DFT results

compound	system	theory	remark	result
F-terminated amorphous HfO₂ (6.7 F nm⁻²)	reaction Ru(tmm)(CO)3 → Ru(tmm)(CO)2* + CO (Ru(tmm)(CO)3 = tricarbonyl(trimethylenemethane)ruthenium), simulation cell cross-section 1.19 nm²	r2SCAN+rVV10	not checked against measurements; one patch of a glass that a learned potential made; the slab has a lower form	energy of the adsorbed products relative to the separated reactants 0.54 eV; reaction energy from the separated reactants to the separated products 0.81 eV; ΔE_des (gaseous product) 0.27 eV
bare Ru(0001) slab	H2 adsorbed on a full inhibitor layer of diethyl sulfide (bound by Et2S → C2H5S* + C2H5*; 2.5 per nm²), simulation cell cross-section 1.57 nm²	r2SCAN+rVV10	a bond of the adsorbed molecule is much longer than in the gas; the reference surface relaxed to a lower form	adsorption-induced change in cell dipole moment, positive with the positive end outward 0.03 e Å; adsorption-induced work function change -0.04 eV; ZPVE contribution to the adsorption energy 0.08 eV; ΔS_ads (harmonic, 250 °C, 1 bar) -106 J/(mol K)
pristine TiN(100)	tricarbonyl(cycloheptatriene)molybdenum adsorbed on a full inhibitor layer of acetylacetone (enol) (bound by Hacac → C5H7O2* + ½ H2; 3.4 per nm²), simulation cell cross-section 1.78 nm²	optB88-vdW//r2SCAN+rVV10	not checked against measurements; its electronic state is in doubt	adsorption energy of the intact molecule, negative when bound -0.75 eV
bare W(110) slab	H2 adsorbed on a full inhibitor layer of 2,2,6,6-tetramethyl-3,5-heptanedione (enol) (bound by Hthd → C11H19O2* + ½ H2; 1.3 per nm²), simulation cell cross-section 1.48 nm²	r2SCAN+rVV10	-	shortest H–W distance between the molecule and the surface (H in the molecule, W in the surface) 3.56 Å; net charge of the adsorbed molecule by Bader charge analysis -0.02 e